DFT-HSE06 gives Ca on Ga's site next to Li on Ga's site in wurtzite GaN (space group P63mc) (charge -2, spin 1/2, about Cs symmetry, nucleus: Ga with 4 N at 1.92 to 1.96 Å, 4.65 Å from the atom with the most spin, mean of 2 alike) (remark: the isotropic part lacks core polarization) a principal ⁶⁹Ga hyperfine value (smallest in size) of 0.59 MHz, a principal ⁶⁹Ga hyperfine value (middle in size) of 0.67 MHz and a principal ⁶⁹Ga hyperfine value (largest in size) of 5.74 MHz.
DFT-HSE06 predicts that bromine on the oxygen site in monoclinic Ga2O3 (charge +2, spin 1/2, on the O site with 3 Ga at a mean 1.91 Å, about C1 symmetry, nucleus: Ga with 4 O at 1.80 to 1.93 Å, 1.93 Å from the atom with the most spin) (remark: this charge is never the stable one; the isotropic part lacks core polarization) has a principal ⁶⁹Ga hyperfine value (smallest in size) of -48.2 MHz, a principal ⁶⁹Ga hyperfine value (middle in size) of -49.6 MHz and a principal ⁶⁹Ga hyperfine value (largest in size) of -53.6 MHz.
DFT-HSE06 predicts that the vacancy-silicon pair (Va(As)–Si(Ga)) in GaAs (charge +1, spin 1/2, about Cs symmetry, nucleus: Ga with 4 As at 2.44 to 2.49 Å, 4.04 Å from the atom with the most spin, mean of 2 alike) (remark: this charge is never the stable one; the isotropic part lacks core polarization) has a principal ⁶⁹Ga hyperfine value (smallest in size) of 63.9 MHz, a principal ⁶⁹Ga hyperfine value (middle in size) of 65.0 MHz and a principal ⁶⁹Ga hyperfine value (largest in size) of 89.6 MHz.